LiAg2SbS4 (I-4) by DFT (r2SCAN) → lattice parameter a 5.777 Å, c-axis lattice parameter 11.17 Å
Y2Cu2O2SeS (Imma) by DFT (PBEsol) → longitudinal wave velocity of the polycrystalline aggregate 5.004 km/s, polycrystalline transverse sound velocity 2.631 km/s, θ$_{D}$^el 353.3 K
V$_{5}$Re$_{6}$Si (Cmmm, no. 65) by PET-MAD-S 1.6 (machine-learned potential) → atomic volume 13.7 Å³ per atom
Pd$_{5}$Au$_{6}$ (C2/m, no. 12), $\mathrm{Cu_{Pd}}$ (next to 6 Au and 6 Pd), 1 in 15 by hybrid DFT (HSE06) → N(E) within ~0.4 eV of E$_{F}$ 0.356 states/eV per atom
(10-10)-oriented ScCoGe surface (P-62m, no. 189), 11.0 Å film by DFT (r2SCAN) → WF 3.62 eV
Rh$_{2}$CuNiAl$_{2}$ (Fmm2, no. 42) by vdW-DF → N(E) within ~0.4 eV of E$_{F}$ 0.652 states/eV per atom
AgFeZr$_{2}$F$_{11}$ (C2/m, no. 12), $\mathrm{Hf_{Zr}}$, 1 in 4 by r2SCAN+rVV10 → calculated widest band gap in the vicinity of the Fermi level 2.060 eV, calculated gap between the highest occupied and lowest unoccupied levels 1.202 eV
TaIrSi (Pnma, no. 62), $\mathrm{Pb_{Ir}}$, 1 in 8 by optB86b-vdW → N(E) within ~0.4 eV of E$_{F}$ 0.445 states/eV per atom
Ti$_{2}$Zn$_{5}$Sn (Pbam, no. 55), $\mathrm{Cd_{Zn}}$ (site 3 of 3), 1 in 20 by HISS → N(E) within ~0.4 eV of E$_{F}$ 0.321 states/eV per atom
ordered La$_{4}$Si$_{0.5}$Ge$_{2.5}$ (I-4, no. 82), neutral $\mathrm{H_{i}}$, 28-atom cell by DFT (PBEsol) (remark: doubtful: the average over energy may be far from the value at the Fermi level itself, and can even change the other way) → N(E) within ~0.4 eV of E$_{F}$ 0.662 states/eV per atom
TiVW4N6 (Pm), S substituting for N (site 4 of 6), 1 in 12 by DFT (LDA) (remark: doubtful: it includes the strain energy of another functional's geometry) → ΔE$_{sub}$ 3.22 eV
Sc3NiAl5 (P-62m), (10-10) surface, 11.6 Å film by DFT (r2SCAN) → WF 3.77 eV
Ag$_{3}$PSe$_{4}$ (Pmn2$_{1}$, no. 31), $\mathrm{Ge_{Ag}}$ (site 2 of 2), 1 in 12 by DFT (r2SCAN) → ΔE$_{sub}$ 1.18 eV
AuAg$_{6}$Zn$_{2}$, film with its surfaces parallel to the (110) planes, about 11 Å thick (on the ordered crystal's own axes), with Pd for the outermost Ag by DFT (PBEsol) → calculated energy band gap 0.00 eV
ordered Zr$_{0.6}$Ti$_{0.4}$S$_{2}$ (C2/m, no. 12), two-dimensional crystal, 2 layers by HSE06+D3(BJ) → calculated energy band gap 1.38 eV
Ta$_{2}$Ru$_{3}$Pd$_{3}$ (Pmmm, no. 47), $\mathrm{In_{Pd}}$ (next to 2 Pd, 6 Ru and 4 Ta), 1 in 12 by DFT (r2SCAN) → ΔE$_{sub}$ 0.33 eV